{"compound": "Zn3Al4O9", "space_group": "R3m", "method": "r²SCAN", "electron effective mass [m0]": 0.43}
{"compound": "HfSnSe3", "space_group": "Pnma", "method": "r²SCAN+rVV10", "volume [Å^3/atom]": 26.9}
{"compound": "monoclinic InVO4", "space_group": "C2/m", "method": "HSE06", "calculated smallest direct band-gap energy Eg,dir [eV]": 4.68}
{"compound": "ZrNi", "space_group": "Pnma", "method": "r²SCAN", "average energy of a set of vacancies [eV]": 2.14}
{"compound": "Ti2TaNbC4", "space_group": "I-4m2", "method": "r²SCAN", "volume [Å^3/atom]": 10.7}
{"compound": "Sb3NF6", "space_group": "R3", "method": "HSE06", "calculated smallest direct band-gap energy Eg,dir [eV]": 5.20, "calculated energy gap including spin-orbit interaction [eV]": 5.01}
{"compound": "Pd2SnGe", "space_group": "P21/m", "method": "r²SCAN", "compression modulus [GPa]": 118}
{"compound": "Zr2AlN", "space_group": "P63/mmc", "system": "(21-30) surface", "method": "r²SCAN+rVV10", "surface energy γ [J/m²]": 2.09}
{"compound": "ZrSnTe", "space_group": "P4/nmm", "method": "r²SCAN", "volume [Å^3/atom]": 24.6}
{"compound": "YFe5Sn", "space_group": "P4/nmm", "method": "r²SCAN", "volume [Å^3/atom]": 16.3}
{"compound": "Ru2GeSi", "space_group": "Fm-3m", "system": "(1 1 0) facet, slab: large", "method": "r²SCAN", "r²SCAN ΔE_ads(C) [eV]": 2.59, "r²SCAN ΔE_ads(O) [eV]": -0.43, "r2SCAN adsorption energy of C relative to that of O [eV]": 3.02}
{"compound": "AlVN2", "space_group": "P63/mmc", "method": "r²SCAN", "ΔHf [eV atom⁻¹]": -1.37}
{"compound": "xenotime-type GdAsO4", "method": "r²SCAN, at 300 K with vibrations", "r2SCAN volume at 300 K including vibrational effects [Å^3/atom]": 13.66}
{"compound": "YPd5As", "space_group": "P4/mmm", "method": "r²SCAN", "compression modulus [GPa]": 145}
{"compound": "Ti2Ge3Si", "space_group": "Pmma", "system": "(1 1 2) facet", "method": "r²SCAN", "surface energy γ [J/m²]": 1.33}
{"compound": "LiSr2AlAs2Se", "space_group": "P2/m", "method": "DD-r²SCANH with spin-orbit coupling", "calculated energy band gap [eV]": 1.81}